DFT results

Compound	Symmetry	Method	Mean distance from V to its nearest neighbour [Å]	Mean distance from Nb to its nearest neighbour [Å]
Nb3VO10	Pm	r2SCAN+D3(BJ)	1.646	1.734